Calculations on SrMgZn$_2$N$_3$H$_6$F$_5$ (P1, #1) with r²SCAN yield a self-trapping energy of the hole polaron of 1.76 eV and an ε$_{STH}$ − ε$_{VBM}$ of 3.58 eV.
With r²SCAN, we obtain for Rb$_2$Si$_4$O$_9$ (P6$_3$/m, #176) a self-trapping energy of the hole polaron of 0.66 eV and an ε$_{STH}$ − ε$_{VBM}$ of 2.13 eV.
With r²SCAN, we obtain for ThAl$_2$CaO$_6$ (Pmn2$_1$, #31) a self-trapping energy of the hole polaron of 0.52 eV and an ε$_{STH}$ − ε$_{VBM}$ of 1.48 eV.
With r2SCAN+rVV10, we obtain for Na$_8$Li$_2$H(CH$_3$)(CN$_2$)$_4$ (P$\bar{1}$, #2) a self-trapping energy of the hole polaron of 1.92 eV and an ε$_{STH}$ − ε$_{VBM}$ of 3.39 eV.